Computed values

Calculations on monoclinic Li4Ba3Si2N6 (C2/m, monoclinic) with r²SCAN yield a formation energy per atom of -1.0 eV per atom. With r²SCAN, we obtain for tetragonal Ta5Ge3 (I4/mcm, tetragonal) a calculated density of 14.15 g/cm3, an energy relative to the most stable decomposition products of 21 meV per atom, a cohesive energy of 6.82 eV per atom and a DOS at the Fermi level of 0.41 per eV per atom. Calculations on rhombohedral silicon disulfide (SiS2) (R3, rhombohedral) with r²SCAN yield a calculated bandgap energy of 3.7 eV. Calculations on TlSe-type thallium indium disulfide with r2SCAN+rVV10 yield a hole effective mass in the heaviest direction of 1.84 m_e, a vertical energy spacing from the valence band edge to the next band below of 1.17 eV, a minimum CB to CB+1 separation ΔE_min around the CBM of 1.72 eV, a closest approach in energy of the top valence band to the next lower band around the VBM of 1.08 eV and a mean effective mass m* of the heavier charge carrier of 0.57 m_e.